Calculated properties

| Compound | Symmetry | System | Functional | Remark | Result |
|---|---|---|---|---|---|
| beta-trisilicon tetranitride | - | N vacancy complexed with an interstitial H atom, on the N site with 3 Si neighbours at a mean 1.74 Å, net spin 0 μB at charge 0 and 1 μB at charge -1, in a metastable form at charge 0 | r2SCAN + one-dimensional multiphonon theory with HSE06 coupling | one charge is never the lowest (negative U); from an extrapolated curve; depends on where the coupling is taken; such values missed their lab check badly, and real capture can be far faster | direct multiphonon-emission cross section for conduction-band electron capture at 300 K, q = 0 1.8e-15 cm² |
| diamond-cubic Ge | Fd-3m | P on Ge's site next to Sb on Ge's site, net spin 0 μB at charge +2 and 1 μB at charge +1 | DD-r2SCAN + one-dimensional multiphonon theory with HSE06 coupling | one charge is never the lowest (negative U); the pair isn't bound at some charges; from an extrapolated curve; near or past the s-wave limit, so it only shows fast capture; such values missed their lab check badly, and real capture can be far faster | direct multiphonon-emission cross section for conduction-band electron capture at 300 K, q = +2 4.8e-13 cm² |
| monoclinic hafnium(IV) oxide | - | substitutional Ti on the Hf site complexed with an interstitial N atom, net spin 1 μB at charge 0 and 0 μB at charge -1 | HISS + one-dimensional multiphonon theory with HSE06 coupling | one charge is never the lowest (negative U); depends on where the coupling is taken; such values missed their lab check badly, and real capture can be far faster | direct multiphonon-emission cross section for conduction-band electron capture at 300 K, q = 0 5e-22 cm² |
| alpha-quartz silicon(IV) oxide | P3_221 | substitutional P on the Si site complexed with an interstitial H atom, net spin 1 μB at charge -1 and 0 μB at charge -2, in a metastable form at charge -1 | HSE06 + one-dimensional multiphonon theory | one charge is never the lowest (negative U); the pair isn't bound at some charges; the repulsion is overstated; such values missed their lab check badly, and real capture can be far faster | direct multiphonon-emission cross section for conduction-band electron capture at 300 K, q = -1 2.7e-23 cm²; direct multiphonon-emission cross section for conduction-band electron capture at 450 K, q = -1 2.8e-22 cm²; direct multiphonon rate coefficient for electron capture at T = 300 K into the defect with initial charge q = -1 4.5e-16 cm³/s; thermal activation energy of σn near 300 K, electron capture at q = -1 0.15 eV |
| monoclinic zirconium(IV) oxide | P2_1/c | substitutional N on the O site, on the O site with 3 Zr neighbours at a mean 2.09 Å, net spin 0 μB at charge +3 and 1 μB at charge +2, in a metastable form at charge +3 | HISS + one-dimensional multiphonon theory with HSE06 coupling | one charge is never the lowest (negative U); a lower electronic state was found; the host also self-traps holes; the repulsion is overstated; such values missed their lab check badly, and real capture can be far faster | direct multiphonon hole capture cross-section at 300 K, charge state +2 3.4e-19 cm² |
| cubic cadmium(II) telluride | - | substitutional Nb on the Cd site, net spin 1 μB at charge +2 and 2 μB at charge +1 | DD-r2SCAN + one-dimensional multiphonon theory with HSE06 coupling | other routes probably dominate; depends on where the coupling is taken; such values missed their lab check badly, and real capture can be far faster | direct multiphonon hole capture cross-section at 300 K, charge state +1 3.5e-22 cm² |
| 4H-carborundum | - | substitutional P on the C site complexed with the C self-interstitial, on the quasi-cubic site of C, net spin 0 μB at charge +3 and 1 μB at charge +2, in a metastable form at charge +3 | HSE06 + one-dimensional multiphonon theory | it has rearranged away from the named sites; the pair isn't bound at some charges; the carrier changes its orbital on the way; one vibration describes it poorly; the repulsion is overstated; such values missed their lab check badly, and real capture can be far faster | direct multiphonon hole capture cross-section at 300 K, charge state +2 1.4e-20 cm²; direct multiphonon hole capture cross-section at 150 K, charge state +2 1e-22 cm²; direct multiphonon hole capture cross-section at 450 K, charge state +2 1.4e-19 cm²; direct multiphonon rate coefficient for hole capture at T = 300 K into the defect with initial charge q = +2 1.3e-13 cm³/s; thermal activation energy of σp near 300 K, hole capture by the defect in charge state +2 0.16 eV |
| B1 magnesium monoxide | - | substitutional N on the O site, net spin 1 μB at charge 0 and 0 μB at charge -1 | HSE06 + one-dimensional multiphonon theory | the carrier changes its orbital on the way; from an extrapolated curve; other routes probably dominate; such values missed their lab check badly, and real capture can be far faster | direct multiphonon hole capture cross-section at 300 K, charge state -1 3.7e-16 cm²; direct multiphonon hole capture cross-section at 150 K, charge state -1 4.8e-16 cm²; direct multiphonon hole capture cross-section at 450 K, charge state -1 4.7e-16 cm²; direct multiphonon rate coefficient for hole capture at T = 300 K into the defect with initial charge q = -1 2.9e-09 cm³/s; thermal activation energy of σp near 300 K, hole capture by the defect in charge state -1 0.01 eV |